Computed values

## Ag2 Ga1 Sn1 Sr1 in Imm2
r2SCAN meta-GGA results
lattice parameter a: 4.411 angstrom
unit cell dimension b: 4.587 angstrom
cell length c: 11.62 angstrom
volumetric mass density: 6.943 g cm⁻³
mean nearest-neighbour (NN) spacing: 2.797 angstrom

## Br1 Cl1 Cs2 F2 in I4mm
WC results
calculated energy gap: 2.9 eV